| crystal | space group | system | method | result |
|---|---|---|---|---|
| tetragonal CoIr2Al2 | I4/mmm | - | GGA-PBEsol | mass per unit volume 11.89 g/cc; average nearest-neighbor distance 2.572 Å; cell parameter a 2.787 Å; length of lattice vector c 17.89 Å; mean distance between the iridium site and the 12 closest atoms 2.647 Å |
| monoclinic Ti5Co2 | C2/c | [010] axis strained uniaxially by +1% | r²SCAN | maximum first-shell bond length around cobalt 2.888 Å |